DFT results

monoclinic cadmium gallium telluride CdGa₆Te₁₀ (C2); r2SCAN+rVV10; ρ: 5.60 g/cm3; energy relative to the most stable decomposition products: 5 meV/atom; cohesive energy (E_coh): 3.02 eV atom⁻¹